With rev-vdW-DF2, we obtain for Rh(EtCp)(chd) adsorbed on Rh(111) (chd: 1,3-cyclohexadiene) (remark: this method missed its lab check) an adsorption energy (negative if bound) of -1.50 eV and a formation energy (against Rh(s), CH4(g) and H2(g)) of 12.21 eV.